[DFT-r2SCAN] SrMgSbF (space group P4/nmm): phonon cutoff frequency = 325 1/cm, highest LO phonon frequency at Γ = 324 1/cm, phonon band center = 167 1/cm, Debye temperature from the mean phonon frequency = 320 K, largest gap in the phonon spectrum = 23 1/cm, zero-point energy (ZPE) = 31.0 meV per atom
[r2SCAN+rVV10] AgAuGa₂Se₄ (space group I-4) (remark: has imaginary modes; may be too low, without LO-TO splitting): phonon cutoff frequency = 256 1/cm
[DFT-r2SCAN] CaFe4Al8 (space group I4/mmm): phonon cutoff frequency = 393 1/cm, phonon band center = 247 1/cm, Debye temperature from the mean phonon frequency = 474 K, largest gap in the phonon spectrum = 0 1/cm, zero-point energy (ZPE) = 46.0 meV per atom, specific heat at constant volume at 298 K = 0.597 J g⁻¹ K⁻¹
[r2SCAN+U] Ni₅O₆ (space group C2/m): phonon cutoff frequency = 611 1/cm, highest LO phonon frequency at Γ = 591 1/cm, phonon band center = 355 1/cm, Debye temperature from the mean phonon frequency = 681 K, largest gap in the phonon spectrum = 0 1/cm, zero-point energy (ZPE) = 66.0 meV per atom